DFT results

| Crystal | System | Theory | Remark | Result |
|---|---|---|---|---|
| amorphous InGaZnO4 of low density (4.75 g/cm³) | O atom (bonded to 2 In and 2 Zn; 1.53 Å from the defect) at an O vacancy (charge +2; the missing O was bonded to 1 In and 3 Zn; nearest metals In at 2.0 Å, Zn at 2.0 Å, Zn at 2.3 Å, Zn at 3.1 Å and Zn at 3.2 Å) | HSE06 on r2SCAN geometries | such values missed their lab check; a learned potential made the glass | ¹⁷O NMR quadrupolar coupling parameter C_Q 2.93 MHz |
| amorphous Ga2O3 | O atom (bonded to 3 Ga; 2.50 Å from the defect) at an O vacancy (charge +2; the missing O was bonded to 3 Ga; nearest metals Ga at 1.8 Å, Ga at 2.2 Å, Ga at 2.4 Å, Ga at 2.4 Å and Ga at 3.2 Å) | HSE06 on r2SCAN geometries | such values missed their lab check; a learned potential made the glass; includes a lasting rearrangement of the glass | ¹⁷O NMR quadrupolar coupling parameter C_Q 4.64 MHz |
| In-Ga-Zn oxide (amorphous, 4:2:3 metal atomic ratio) | O atom (bonded to 2 In and 2 Zn at 2.03 to 2.26 Å), defect-free, quenched sample 4 | r2SCAN with semicore states | such values missed their lab check; a learned potential made the glass | ¹⁷O NMR quadrupolar coupling parameter C_Q 2.42 MHz |
| amorphous In-Zn-O with In:Zn = 1:3 | O atom (bonded to 1 In and 3 Zn; 2.82 Å from the defect) at interstitial H (charge +1; as a hydroxyl; nearest metals Zn at 2.3 Å, Zn at 2.3 Å, Zn at 2.5 Å, Zn at 2.5 Å and In at 2.6 Å) | HSE06 on r2SCAN geometries | such values missed their lab check; a learned potential made the glass | ¹⁷O NMR quadrupolar coupling parameter C_Q -1.39 MHz |
| In-Ga-Zn oxide (amorphous, 3:2:1 metal atomic ratio) | O atom (bonded to 3 In and 1 Ga; 3.46 Å from the defect) at an O vacancy (charge +2; the missing O was bonded to 2 In and 2 Ga; nearest metals In at 2.2 Å, Ga at 2.2 Å, Ga at 2.3 Å, In at 2.4 Å and In at 3.0 Å) | r2SCAN | such values missed their lab check; a learned potential made the glass; includes a lasting rearrangement of the glass | ¹⁷O NMR quadrupolar coupling parameter C_Q -1.37 MHz; quadrupolar asymmetry parameter ηQ 0.60 |
| amorphous In-Ga-O with In:Ga = 3:1 | O atom (bonded to 2 In and 1 Ga; to 3 In and 1 Ga without the defect; 2.84 Å from the defect) at an O vacancy holding one H (charge -1; as H on metal; the missing O was bonded to 2 In and 1 Ga; nearest metals In at 2.0 Å, In at 2.0 Å, In at 3.4 Å, In at 3.4 Å and In at 3.5 Å) | r2SCAN | such values missed their lab check; a learned potential made the glass; metals trap two of the electrons, and in HSE06 such forms are almost never as stable as charge +1 | ¹⁷O NMR quadrupolar coupling parameter C_Q 4.61 MHz; quadrupolar asymmetry parameter ηQ 0.86 |
| In-Ga-Zn oxide (amorphous, 2:2:1 metal atomic ratio) | O atom (bonded to 1 In and 2 Ga at 1.83 to 2.12 Å), defect-free, quenched sample 4 | r2SCAN with semicore states | such values missed their lab check; a learned potential made the glass | ¹⁷O NMR quadrupolar coupling parameter C_Q 4.86 MHz |
| In-Ga-Zn oxide (amorphous, 3:1:2 metal atomic ratio) | O atom (bonded to 2 In and 2 Zn at 1.95 to 2.21 Å), defect-free, quenched sample 3 | r2SCAN with semicore states | such values missed their lab check; a learned potential made the glass | ¹⁷O NMR quadrupolar coupling parameter C_Q 0.77 MHz |
| In-Ga-Zn oxide (amorphous, 1:1:4 metal atomic ratio) | O atom (bonded to 1 In, 1 Ga and 1 Zn; 2.76 Å from the defect) at interstitial H (charge -1; as a hydroxyl; nearest metals In at 2.4 Å, Zn at 2.5 Å, In at 2.6 Å, Zn at 2.6 Å and Ga at 3.5 Å) | r2SCAN | such values missed their lab check; a learned potential made the glass; it may ionize in a larger cell; metals trap two of the electrons, and in HSE06 such forms are almost never as stable as charge +1 | ¹⁷O NMR quadrupolar coupling parameter C_Q 5.54 MHz; quadrupolar asymmetry parameter ηQ 0.55 |
| In-Ga-Zn oxide (amorphous, 1:2:1 metal atomic ratio) | O atom (bonded to 1 In and 2 Ga; 2.60 Å from the defect) at an O vacancy holding one H (charge -1; as H on metal; the missing O was bonded to 1 In and 2 Ga; nearest metals In at 1.6 Å, Ga at 1.7 Å, Ga at 2.0 Å, Zn at 3.4 Å and In at 3.8 Å) | r2SCAN | such values missed their lab check; a learned potential made the glass; metals trap two of the electrons, and in HSE06 such forms are almost never as stable as charge +1 | ¹⁷O NMR quadrupolar coupling parameter C_Q 4.57 MHz; quadrupolar asymmetry parameter ηQ 0.31 |
| In-Ga-Zn oxide (amorphous, 2:1:2 metal atomic ratio) | O atom (bonded to 1 In and 3 Zn; 3.20 Å from the defect) at interstitial H (charge +1; as a hydroxyl; nearest metals Ga at 2.4 Å, In at 2.4 Å, In at 2.7 Å, Zn at 2.8 Å and Zn at 3.0 Å) | r2SCAN | such values missed their lab check; a learned potential made the glass | ¹⁷O NMR quadrupolar coupling parameter C_Q -2.40 MHz; quadrupolar asymmetry parameter ηQ 0.55 |
| amorphous In-Ga-Zn oxide (In:Ga:Zn = 2:1:1) | O atom (bonded to 2 In and 2 Ga at 1.88 to 2.41 Å), defect-free, quenched sample 3 | r2SCAN | such values missed their lab check; a learned potential made the glass | ¹⁷O NMR quadrupolar coupling parameter C_Q -3.75 MHz; quadrupolar asymmetry parameter ηQ 0.42 |